DFT results

DFT (PBEsol) run on TiCuAl (Amm2), silver at the copper position (site 2 of 3), 1 out of 12 finished: substitutional energy = 0.59 eV
r2SCAN meta-GGA run on Al₂BAs₃ (I4̄m2), (100) surface, thickness t = 7.5 Å finished: ionization potential = 5.05 eV
DFT (PBEsol) run on stannite Cu2HgSiTe4 (I-42m), (100) surface, 12.2 Å film finished: conduction band minimum below the vacuum level = 4.70 eV
HSE06 hybrid DFT run on Sc₅InAl₂ (I4/mcm), neutral scandium vacancy (12-fold site), 32-site supercell finished: DOS within ~0.4 eV of EF = 0.695 states/eV per atom